Within PBEsol, the (001) face of scheelite GeO4Zr (7.9 Å thick film) is found to have an ionization potential (IP) of 7.53 eV.

Within r2SCAN, a neutral Cd monovacancy (site 3 of 5) in Cd5HgS6 (space group P3m1) (36-atom simulation cell, with respect to the elemental phases) is found to have a ΔEf of 4.41 eV.

A neutral P monovacancy (next to 1 Cd, 4 Li and 3 Zn) in CdLi2P2Zn (space group R3m) (24-atom simulation cell, with respect to the elemental phases) was studied in LDA (remark: doubtful: it includes the strain energy of another functional's geometry), where its ΔEf equals 2.68 eV.

GeHfO8SiZr (space group I-4) was studied in PBE (remark: doubtful: it includes the strain energy of another functional's geometry), where its ΔEf equals -2.81 eV atom⁻¹.

The (110) face of PbSi5 (space group C2/m) (11.6 Å thick film) was studied in PET-OMat-S (machine-learned potential), where its surface energy σ equals 1.03 J m⁻².

The (311) face of diamond-cubic Ge (space group Fd-3m) (H-terminated 3.5 Å slab) was studied in PBEsol, where its γ (relative to bulk and molecular H2) equals 0.485 J m⁻².

Within SevenNet-0 (machine-learned potential), the (10-11) surface of CdAl4 (space group R-3m) (10.0 Å film) is found to have a surface energy σ of 0.49 J m⁻².

Within PBEsol, Br4F2Zn3 (space group I4/mmm) is found to have a K0 of 39 GPa.